Calculated properties

| Crystal | System | Method | Remark | Core-level C 1s binding-energy shift (relative to C bonded to 3 H and S in gaseous MeSO3H) [eV] |
|---|---|---|---|---|
| amorphous SiO₂ with 4.1 OH groups/nm² | C atom (in a molecule with no bond to the surface; bonded to 3 H and S) of intact adsorbed MeSO3H, at a coverage of 0.69/nm² | PBEsol ΔSCF on r2SCAN+rVV10 geometries | not checked against measurements; one small patch, and a learned potential made the glass; the surface is metastable, as it has a lower form | -1.28 |